Calculated properties

r²SCAN+rVV10 run on fluorinated (010)-oriented beta-phase Ga2O3, fluorine areal density 11.6×10¹⁴ cm⁻², ligand transfer F* + Al(C2H5)3 → C2H5* + AlF(C2H5)2, which hands C2H5 to a top Ga atom (originally bonded to 3 F and 2 O), 1.37 nm² surface cell (remark: the saddle may be that of another motion; the surface is metastable, as it has a lower form) finished: carbon-gallium distance in the transition-state geometry, for the bond that forms = 1.97 angstrom, aluminum-fluorine distance in the transition-state geometry, for the bond that forms = 2.68 angstrom, aluminum-carbon distance in the transition-state geometry, for the bond that breaks = 2.93 angstrom, r‡(F-Ga), shorter of two cleaved bonds = 1.95 angstrom, F-Ga distance at the transition state, a bond that the reaction breaks, longer of two = 2.03 angstrom, lower bound on the magnitude of the transition-state imaginary frequency = 41 cm-1